Simulation summary

| formula | space group | system | method | result |
|---|---|---|---|---|
| Ag3AuIn2 | Cmmm | - | r2SCAN meta-GGA | Ag 4d orbital occupancy per atom 9.8; EF-referenced center of mass of the occupied Ag 4d partial DOS -5.15 eV; Au 5d orbital occupancy per atom 9.7; EF-referenced center of mass of the occupied Au 5d partial DOS -4.81 eV; In 5s orbital occupancy per atom 1.3; EF-referenced center of mass of the occupied In 5s partial DOS -5.87 eV |
| CaMgSn5 | Cmmm | - | r2SCAN meta-GGA | Sn 5s orbital occupancy per atom 1.6; EF-referenced center of mass of the occupied Sn 5s partial DOS -6.92 eV; Sn 5p orbital occupancy per atom 2.8; EF-referenced center of mass of the occupied Sn 5p partial DOS -2.82 eV |
| Y4MgAg2Au | R-3m | - | r2SCAN meta-GGA | spectral extent of optical hyperbolicity 0.00 eV; ⟨ε2^inter⟩ (800–2500 nm) 31 |
| EuAl3AmO7 | Cmm2 | - | HSE06 hybrid DFT | calculated smallest valence-to-conduction band separation at the same k-point 0.24 eV |
| CaTi4N6 | Cmcm | - | r2SCAN meta-GGA | average Bader charge of Ca 1.48 e; average Bader charge of Ti 2.05 e; average Bader charge of N -1.61 e |
| Sr2PtSn | P2_1/m | tin-119 Mössbauer spectra | r2SCAN meta-GGA | Sn isomer shift δ (vs. CaSnO3 or SnO2) 1.80 mm/s; tin quadrupole splitting Δ -0.53 mm/s; Vzz(Sn) 6.29 ×10²¹ V/m²; electric field gradient asymmetry η at the tin nucleus 0.20 |
| Ni2Mn3V(PO4)6 | P1 | - | r2SCAN+U | n-type DOS effective mass 1.6 m0; effective density of states in the conduction band at 300 K 5.2e+19 per cm³; energy separation to the next conduction band of the same spin 0.23 eV; E_CBM(opposite spin) − E_CBM 0.47 eV; effective mass of a hole (m*h) 8.6 m0; hole DOS effective mass 7.0 m0 |
| La2Pd3PtGe4 | P-4m2 | - | r2SCAN meta-GGA | average Bader charge of La 1.62 e; average Bader charge of Pd -0.75 e; average Bader charge of Pt -1.01 e; average Bader charge of Ge 0.00 e |